{"formula": "otherwise adsorbate-free GaSb(110) surface", "case": "reaction H* + H* → H2(g) (recombinative desorption) at two top atoms that face each other across a trough (Ga-H and Sb-H), cell cross-section 1.58 nm² parallel to the surface", "xc": "transition-state theory on rev-vdW-DF2//r2SCAN+rVV10", "remark": "r2SCAN+rVV10 missed its lab check on barriers", "log k (base 10, s⁻¹), 400 °C": 9.6, "log k (base 10, s⁻¹), 550 °C": 10.2, "log k (base 10, s⁻¹), 700 °C": 10.6}
{"formula": "OH-terminated Si(111) (one OH per top-layer Si)", "case": "etch step (*Si)3Si(OH) + HF(g) + H2O(g) → (*Si)3SiF + H2O(g) + H2O(g) (HF replacing OH, with H2O as the proton's relay), computational cell spanning 1.15 nm² in the surface plane", "xc": "transition-state theory on HSE06-D3(BJ)//r2SCAN+rVV10", "remark": "r2SCAN+rVV10 missed its lab check on barriers; a higher saddle may lie on the way; the products lie above the transition state", "log10 of the rate constant in s⁻¹ for reaction from the adsorbed state at 25 °C": -5.4, "log10 of the rate constant in s⁻¹ for reaction from the adsorbed state at 250 °C": 2.4, "log10 of the rate constant in s⁻¹ for reaction from the adsorbed state at 600 °C": 6.5}
{"formula": "a-Si3N4 with 4.3 NH2/nm² and 4.3 NH/nm²", "case": "etch step (*N)2Si(OH)2 + H2O(g) + H2O(g) → (*N)Si(OH)3 + *NH + H2O(g) (H2O breaking the Si-N back bond, with a second H2O as the proton's relay; once the site has reacted with 1 H2O), Si center, neighbors before reaction O (1.63 Å), O (1.66 Å), N (1.75 Å) and N (1.79 Å), scission of the 1.75 Å bond, 1.16 nm² cell", "xc": "transition-state theory on rev-vdW-DF2//r2SCAN+rVV10", "remark": "r2SCAN+rVV10 missed its lab check on barriers; its edge-sharing tetrahedra may be unusually reactive; one patch of a glass that a learned potential made; one site of one small amorphous model; the surface is metastable, as it has a lower form", "log10 of the rate constant in s⁻¹ for reaction from the adsorbed state at 25 °C": -16.5, "log10 of the rate constant in s⁻¹ for reaction from the adsorbed state at 250 °C": -4.6, "log10 of the rate constant in s⁻¹ for reaction from the adsorbed state at 600 °C": 1.8}
{"formula": "otherwise adsorbate-free Si(001)-(2×1) capped by one monolayer of Ge", "case": "reaction SiHCl* → SiCl* + H* (decomposition of an adsorbed fragment; the group's H moves to a surface Ge atom that is bonded to its site) bridging neighbouring atoms of two dimers in one row (Ge and Ge), cell cross-section 2.36 nm² parallel to the surface", "xc": "transition-state theory on r2SCAN+rVV10", "remark": "this method missed its lab check on barriers; the reference surface relaxed to a lower form", "log k (base 10, s⁻¹), 400 °C": 6.3, "log k (base 10, s⁻¹), 600 °C": 8.0, "log k (base 10, s⁻¹), 800 °C": 9.0, "log k (base 10, s⁻¹), 1000 °C": 9.7}
{"formula": "otherwise H-covered 3C-SiC(001)-2×1", "case": "reaction NH3(g) → NH2* + H* (dissociative adsorption) at the two atoms of one dimer (bare Si and bare Si), 1.52 nm² cell", "xc": "transition-state theory on HSE06-D3(BJ)//r2SCAN+rVV10", "remark": "r2SCAN+rVV10 missed its lab check on barriers", "log10 of the rate constant in s⁻¹ from the adsorbed state at 1100 °C": 10.0, "log10 of the rate constant in s⁻¹ from the adsorbed state at 1350 °C": 10.5, "log10 of the rate constant in s⁻¹ from the adsorbed state at 1600 °C": 10.8}
{"formula": "amorphous SiO2 with 4.1 F per nm²", "case": "etch step (*O)SiF3 + Cl(g) → *O• + SiClF3(g) (Cl• breaking the last Si-O back bond, from the Si side; once the site has reacted with 1 HF), at a site where one Si atom starts bonded to F at 1.56, F at 1.56, F at 1.57, O at 1.60 Å, 1.45 nm² cell", "xc": "transition-state theory on ωB97M-V//r2SCAN+rVV10", "remark": "r2SCAN+rVV10 missed its lab check on barriers; one patch of a glass that a learned potential made; one site of one small amorphous model; semilocal DFT tends to lower or remove radicals' barriers; the products lie above the transition state; the surface is metastable, as it has a lower form", "log10 of the rate constant (s⁻¹) from the adsorbed state at 25 °C": -10.1, "log10 of the rate constant (s⁻¹) from the adsorbed state at 250 °C": -0.7}
{"formula": "pristine wurtzite ZnO(10-10)", "case": "ligand transfer O* + GeF4 → O-GeF3* + F*, which hands F to a top Zn atom (originally bonded to 3 O), simulation cell with a 1.34 nm² cross-section parallel to the surface", "xc": "transition-state theory on RPBE//r2SCAN+rVV10", "remark": "not checked against measurements; a higher saddle may lie on the way; the saddle covers only a later part of the step", "log10 of the rate constant (s⁻¹) from the adsorbed state at 150 °C": 3.5, "log10 of the rate constant (s⁻¹) from the adsorbed state at 250 °C": 5.1, "log10 of the rate constant (s⁻¹) from the adsorbed state at 350 °C": 6.2}
{"formula": "bare monoclinic ZrO2(-111)", "case": "reaction N2H4 → NHNH2* + H* (dissociative adsorption), 1.33 nm² cell", "xc": "transition-state theory on RPBE//r2SCAN+rVV10", "remark": "r2SCAN+rVV10 missed its lab check on barriers; a higher saddle may lie on the way", "log10 of the rate constant (s⁻¹) for reaction from the adsorbed state at 100 °C": 3.4, "log10 of the rate constant (s⁻¹) for reaction from the adsorbed state at 200 °C": 5.4, "log10 of the rate constant (s⁻¹) for reaction from the adsorbed state at 300 °C": 6.7, "log10 of the rate constant (s⁻¹) for reaction from the adsorbed state at 400 °C": 7.7}
{"formula": "hydroxyl-covered α-Al2O3(0001) surface bearing 15.3 bridging OH groups nm⁻²", "case": "reaction O-H* + (O)2HfCl2* → (O)3HfCl* + HCl (later ligand exchange; following O-H* + HfCl4 → O-HfCl3* + HCl and then O-H* + O-HfCl3* → (O)2HfCl2* + HCl; the grafted Hf is bonded to two O and one OH of the surface), cell cross-section 1.37 nm² parallel to the surface", "xc": "transition-state theory on ωB97M-V//r2SCAN+rVV10", "remark": "r2SCAN+rVV10 missed its lab check on barriers; a lower path may exist; may be largely strain; the products lie above the transition state; the saddle may be that of another motion", "log k (base 10, s⁻¹), 100 °C": -12.4, "log k (base 10, s⁻¹), 200 °C": -6.7, "log k (base 10, s⁻¹), 300 °C": -3.0, "log k (base 10, s⁻¹), 400 °C": -0.4}
{"formula": "bare cubic TaN(100), distorted", "case": "reaction MoO2Cl2 → MoO2Cl* + Cl* (dissociative adsorption), 1.54 nm² cell", "xc": "transition-state theory on r2SCAN+rVV10", "remark": "this method missed its lab check on barriers; its electronic state is in doubt; other bonds change too; the ideal slab's distortion is peculiar to this cell; the saddle may be that of another motion", "log10 of the rate constant in s⁻¹ from the adsorbed state at 100 °C": -1.4, "log10 of the rate constant in s⁻¹ from the adsorbed state at 200 °C": 1.5, "log10 of the rate constant in s⁻¹ from the adsorbed state at 300 °C": 3.5, "log10 of the rate constant in s⁻¹ from the adsorbed state at 400 °C": 4.8}
{"formula": "Ge(110), with one H on each top Ge atom", "case": "etch step (*Ge)(*GeH)2GeF + HF(g) + H2O(g) → (*GeH)2GeF2 + *GeH + H2O(g) (HF breaking the Ge-Ge back bond, with H2O as the proton's relay), 1.36 nm² cell", "xc": "transition-state theory on r2SCAN+rVV10", "remark": "this method missed its lab check on barriers; a higher saddle may lie on the way; a lower path may exist", "log10 of the rate constant in s⁻¹ for reaction from the adsorbed state at 25 °C": -19.1, "log10 of the rate constant in s⁻¹ for reaction from the adsorbed state at 250 °C": -6.2, "log10 of the rate constant in s⁻¹ for reaction from the adsorbed state at 600 °C": 0.6}
{"formula": "otherwise bare GaAs(110) surface under −3.0% biaxial strain", "case": "reaction CH3* + H* → CH4(g) (recombinative desorption) at two bonded surface atoms (Ga-CH3 and As-H), cell cross-section 1.27 nm² parallel to the surface", "xc": "transition-state theory on rev-vdW-DF2//r2SCAN+rVV10", "remark": "r2SCAN+rVV10 missed its lab check on barriers; a higher saddle may lie on the way", "log k (base 10, s⁻¹), 400 °C": 2.8, "log k (base 10, s⁻¹), 550 °C": 4.6, "log k (base 10, s⁻¹), 700 °C": 5.9}
{"formula": "hydroxylated (111) surface of bixbyite-type In2O3, bearing 3.4 bridging OH groups per square nanometre", "case": "reaction O-InMe2* + O3 → O-InMe(CH2-OOOH)* (oxidant's insertion; following O-H* + InMe3 → O-InMe2* + CH4; the grafted In is bonded to one O and one OH of the surface), cell cross-section 1.78 nm² parallel to the surface", "xc": "transition-state theory on r2SCAN+rVV10", "remark": "not checked against measurements; a higher saddle may lie on the way; a lower path may exist; one determinant describes ozone poorly", "log10 of the rate constant in s⁻¹ from the adsorbed state at 300 °C": 7.2, "log10 of the rate constant in s⁻¹ from the adsorbed state at 400 °C": 8.2}
{"formula": "H-passivated GaN(000-1)", "case": "reaction SiH2(g) + H* → SiH3* (insertion in a surface bond) at a surface N atom, H coverage of 3/4 monolayer, surface supercell of 1.05 nm²", "xc": "transition-state theory on ωB97M-V//r2SCAN+rVV10", "remark": "not checked against measurements", "log10 of the rate constant in s⁻¹ from the adsorbed state at 700 °C": -2.1, "log10 of the rate constant in s⁻¹ from the adsorbed state at 900 °C": 0.7, "log10 of the rate constant in s⁻¹ from the adsorbed state at 1100 °C": 2.6}
{"formula": "Pt(111) clean surface", "case": "reaction Co(C5H5)(CO)* → Co(C5H5)* + CO* (further dissociation; following CoCp(CO)2 → Co(C5H5)(CO)* + CO*; the grafted Co is bonded to three Pt of the surface), cell cross-section 1.07 nm² parallel to the surface", "xc": "transition-state theory on RPBE//r2SCAN+rVV10", "remark": "not checked against measurements; its electronic state is in doubt", "log10 kIS→TS (k in s⁻¹, IS = start of the path) at 100 °C": 8.6, "log10 kIS→TS (k in s⁻¹, IS = start of the path) at 200 °C": 9.6, "log10 kIS→TS (k in s⁻¹, IS = start of the path) at 300 °C": 10.2, "log10 kIS→TS (k in s⁻¹, IS = start of the path) at 400 °C": 10.6}
{"formula": "SrF2 (111) surface", "case": "ligand transfer F* + AlCl(CH3)2 → CH3* + AlFCl(CH3), which hands CH3 to a top Sr atom (originally bonded to 7 F), simulation cell with a 1.29 nm² cross-section parallel to the surface", "xc": "transition-state theory on HSE06-D3(BJ)//r2SCAN+rVV10", "remark": "r2SCAN+rVV10 missed its lab check on barriers; a higher saddle may lie on the way; the products lie above the transition state", "log10 of the rate constant (s⁻¹) from the adsorbed state at 150 °C": -17.1, "log10 of the rate constant (s⁻¹) from the adsorbed state at 250 °C": -11.4, "log10 of the rate constant (s⁻¹) from the adsorbed state at 350 °C": -7.6}
{"formula": "hydroxylated β-Ga2O3(010) surface (5.8 terminal OH nm⁻², 5.8 bridging OH nm⁻²)", "case": "reaction OH* + H2S → SH* + H2O (surface group's replacement), cell cross-section 1.37 nm² parallel to the surface", "xc": "transition-state theory on rev-vdW-DF2//r2SCAN+rVV10", "remark": "not checked against measurements; the barrier may be largely the molecule's release from another site; the products lie above the transition state", "log10 of the rate constant in s⁻¹ from the adsorbed state at 300 °C": 10.1, "log10 of the rate constant in s⁻¹ from the adsorbed state at 400 °C": 10.5}
{"formula": "Cu(111) clean surface", "case": "reaction AlMe2* → AlMe* + Me* (further dissociation; following AlMe3 → AlMe2* + Me*; the grafted Al is bonded to three Cu of the surface), cell cross-section 0.88 nm² parallel to the surface", "xc": "transition-state theory on RPBE//r2SCAN+rVV10", "remark": "not checked against measurements", "log k (base 10, s⁻¹), 100 °C": 1.3, "log k (base 10, s⁻¹), 200 °C": 3.5, "log k (base 10, s⁻¹), 300 °C": 5.0, "log k (base 10, s⁻¹), 400 °C": 6.0}
{"formula": "hydroxylated m-HfO2(-111) with 2.3 terminal and 2.3 bridging OH per nm²", "case": "reaction OH* + MeOH → OMe* + H2O (surface group's replacement), calculated in a cell of 1.31 square nanometers", "xc": "transition-state theory on HSE06-D3(BJ)//r2SCAN+rVV10", "remark": "not checked against measurements; the barrier may be largely the molecule's release from another site; the products lie above the transition state", "log10 of the rate constant (s⁻¹) for reaction from the adsorbed state at 100 °C": 6.9, "log10 of the rate constant (s⁻¹) for reaction from the adsorbed state at 200 °C": 8.1, "log10 of the rate constant (s⁻¹) for reaction from the adsorbed state at 300 °C": 8.9, "log10 of the rate constant (s⁻¹) for reaction from the adsorbed state at 400 °C": 9.5}
{"formula": "amorphous-phase HfOF2", "case": "ligand transfer F* + AlCl(CH3)2 → Cl* + AlF(CH3)2, which hands Cl to a top Hf atom (originally bonded to 6 F), simulation cell with a 1.39 nm² cross-section parallel to the surface", "xc": "transition-state theory on r2SCAN+rVV10", "remark": "this method missed its lab check on barriers; a lower path may exist; one site of one small amorphous model; the barrier may be largely the molecule's release from another site; the products lie above the transition state", "log10 of the rate constant (s⁻¹) from the adsorbed state at 150 °C": -0.9, "log10 of the rate constant (s⁻¹) from the adsorbed state at 250 °C": 1.5, "log10 of the rate constant (s⁻¹) from the adsorbed state at 350 °C": 3.1}
{"formula": "Rh(111) clean surface", "case": "reaction Et* → CH2=CH2* + H* (ligand's decomposition on a metal; following C2H6 → Et* + H), cell cross-section 0.99 nm² parallel to the surface", "xc": "transition-state theory on RPBE//r2SCAN+rVV10", "remark": "its electronic state is in doubt; r2SCAN+rVV10's magnetism here may be an artefact", "log k (base 10, s⁻¹), 100 °C": 7.2, "log k (base 10, s⁻¹), 200 °C": 8.4, "log k (base 10, s⁻¹), 300 °C": 9.1, "log k (base 10, s⁻¹), 400 °C": 9.7}
{"formula": "clean AlN(0001)-2×2 with Al adatoms", "case": "reaction N2H4(g) → NH2* + NH2* (dissociative adsorption; NH2 goes to the Al adatom and NH2 to the Al rest atom) at an adatom and the nearest rest atom (bare Al and bare Al), 1.00 nm² cell", "xc": "transition-state theory on r2SCAN+rVV10", "remark": "this method missed its lab check on barriers; an electron probably moves on adsorption; the surface has already gained unpaired spins", "log10 of the rate constant in s⁻¹ from the adsorbed state at 1100 °C": 11.2, "log10 of the rate constant in s⁻¹ from the adsorbed state at 1350 °C": 11.6, "log10 of the rate constant in s⁻¹ from the adsorbed state at 1600 °C": 11.9}
{"formula": "H-terminated InN(0001) apart from the reaction site", "case": "reaction InCH3(g) + NH2* → NH(InH(CH3))* (insertion in a surface bond) at a surface In atom, 3/4 ML H, with an H-terminated In neighbour, 1.30 nm² supercell", "xc": "transition-state theory on RPBE//r2SCAN+rVV10", "remark": "not checked against measurements; a higher saddle may lie on the way; the path was followed in a higher electronic state; the surface rearranged as it relaxed", "log10 of the rate constant in s⁻¹ from the adsorbed state at 400 °C": -2.4, "log10 of the rate constant in s⁻¹ from the adsorbed state at 550 °C": 0.4, "log10 of the rate constant in s⁻¹ from the adsorbed state at 700 °C": 2.4}